Relaxed structures from a DFT study of the reaction HBr* → Br* + H* on Al-terminated Al3Ti(110) precovered with 8.6 Br per nm²

They can include metastable forms and reference structures, such as a clean host or a free molecule. Learned potentials proposed many of the starting structures, and made any amorphous part.

A slab (Al66Br12Ti18), relaxed in rev-vdW-DF2 with the first 48 atoms held:
96
Lattice="10.842 0 0 -2.7105 12.9145 0 0 0 27.5" pbc="T T F"
Al 1.355 2.152 6
Al 4.066 2.152 6
Al 6.776 2.152 6
Al 9.487 2.152 6
Al -1.355 6.457 6
Al 1.355 6.457 6
Al 4.066 6.457 6
Al 6.776 6.457 6
Al -1.355 10.762 6
Al 1.355 10.762 6
Al 4.066 10.762 6
Al 6.776 10.762 6
Al 0 0 7.355
Ti 2.711 0 7.355
Al 5.421 0 7.355
Ti 8.132 0 7.355
Ti 0 4.305 7.355
Al 2.71 4.305 7.355
Ti 5.421 4.305 7.355
Al 8.132 4.305 7.355
Al 0 8.61 7.355
Ti 2.711 8.61 7.355
Al 5.421 8.61 7.355
Ti 8.131 8.61 7.355
Al 1.355 2.152 8.71
Al 4.066 2.152 8.71
Al 6.776 2.152 8.71
Al 9.487 2.152 8.71
Al -1.355 6.457 8.71
Al 1.355 6.457 8.71
Al 4.066 6.457 8.71
Al 6.776 6.457 8.71
Al -1.355 10.762 8.71
Al 1.355 10.762 8.71
Al 4.066 10.762 8.71
Al 6.776 10.762 8.71
Ti 0 0 10.066
Al 2.711 0 10.066
Ti 5.421 0 10.066
Al 8.132 0 10.066
Al 0 4.305 10.066
Ti 2.71 4.305 10.066
Al 5.421 4.305 10.066
Ti 8.132 4.305 10.066
Ti 0 8.61 10.066
Al 2.711 8.61 10.066
Ti 5.421 8.61 10.066
Al 8.131 8.61 10.066
Al 1.363 6.46 11.343
Al 4.057 2.151 11.394
Al 6.788 2.152 11.404
Al 4.048 6.419 11.37
Al 6.78 6.446 11.411
Al -1.355 6.5 11.392
Al -1.365 10.752 11.422
Al 6.812 10.754 11.36
Al 1.362 2.168 11.512
Al 9.487 2.168 11.524
Al 1.334 10.735 11.499
Al 4.099 10.74 11.5
Ti 5.412 4.274 12.709
Ti 0.002 4.39 12.679
Ti 2.714 8.562 12.739
Ti 2.717 0.005 12.798
Ti 8.128 0.019 12.837
Al 2.72 4.348 12.813
Al 5.414 8.419 12.827
Ti 8.116 8.595 12.796
Al 8.134 12.88 12.85
Al 8.116 4.337 12.871
Al -0.009 8.498 12.86
Al 2.726 12.878 12.866
Al 6.454 10.754 13.885
Al 4.05 2.237 14.081
Al 6.783 2.212 14.106
Al 4.106 6.347 14.102
Al 1.322 6.407 14.06
Al -1.075 10.708 14.077
Al 6.76 6.332 14.196
Al 9.469 6.393 14.157
Al 1.633 1.127 14.902
Al 9.248 1.143 14.943
Br 0.008 3.195 14.947
Br 2.885 9.816 14.948
Al 1.121 12.024 14.981
Al 4.411 12.024 15.179
Br 7.879 9.541 15.425
Br 2.683 6.335 16.146
Br 7.762 2.609 16.416
Br 3.069 2.658 16.372
Br 6.283 6.451 16.5
Br -0.905 6.634 16.458
Br -0.036 10.536 16.537
Br 5.28 0.041 16.688
Br 0.072 0.331 16.692
Br 5.379 11.145 17.16
